Simulation summary

Task: estimate the MACE-MPA-0 (machine-learned potential) result for CrTi2NbN4 (space group R3m).
Answer: bulk elastic modulus 260 GPa

Q: What does MACE-MPA-0 (machine-learned potential) give for Pr2ZrO2 (space group I4/mmm)?
A: The bulk elastic modulus is 64 GPa.

Q: What does GGA-PBEsol give for tetragonal CdIn2O4 (space group P-42m)?
A: The bulk elastic modulus is 67 GPa.

Task: estimate the r²SCAN result for cubic HfMnCoSn (space group F-43m).
Answer: bulk elastic modulus 186 GPa